| Crystal | Space group | Case | Functional | Calculated bandgap energy [eV] |
|---|---|---|---|---|
| Ga3AlN2As2 | Pm | -1% biaxial strain in the (001) plane | hybrid DFT (HSE06) | 0.00 |